Computed values

decomposition of chemisorbed or physisorbed Al(CH3)2ClF to surface-bound Al(CH3)2Cl and F on Al/Ru-terminated RuAl(110)
functional: RPBE//rev-vdW-DF2
remark: this method puts whole depositions too far uphill; an adsorbate has partly split
reaction energy for separately adsorbed reactants and products: 0.07 eV

hydroxylated m-HfO2(001) (7.6 μ-OH per nm²), band of the antisymmetric Hf-O stretch of OH bonded to two Hf (mixed with the bend of OH bonded to two Hf; symmetric Hf-O stretch of OH bonded to two Hf; 3 modes per cell) at the reacting site before the step O-H* + MoO2Cl2 → O-MoO2Cl* + HCl, 1.1 nm² cell
functional: r²SCAN+rVV10
average length of the stretching bonds: 2.151 Å
axial component of the bond's Cartesian interatomic force constant: 5.0 eV/Å²

amorphous Ga-Zn-O with Ga:Zn = 2:1, Zn atom (bonded to 4 O; 3.24 Å from the defect) at an O vacancy holding one H (charge +1; as H on metal; the missing O was bonded to 3 Ga; nearest metals Ga at 1.6 Å, Ga at 2.2 Å, Ga at 2.7 Å, Zn at 3.2 Å and Ga at 3.5 Å)
functional: r²SCAN
remark: not checked against measurements; a learned potential made the glass; without the cell's charged background, about 0.2 eV higher per unit of positive charge; with the core hole its sign may differ
initial-state Zn 1s core-level binding energy shift relative to the Zn average in the defect-free film: -0.29 eV
Zn 1s binding energy shift without final-state effects, relative to the same atom in the absence of the defect: -0.05 eV

bare InP (110) substrate, surface In atom (bonded to 3 P, and to In of the adsorbate; level with the adsorbate-free surface's top heavy atom) beside reacted InMe3 (split into C2H6In (on In and P) and CH3 (on P)), coverage 0.68 per nm²
functional: PBEsol ΔSCF on r²SCAN+rVV10 geometries
remark: its lab check passed, but had no case like this; other products may be lower
binding energy offset of the indium 3d5/2 photoemission peak from the substrate's own peak: -0.48 eV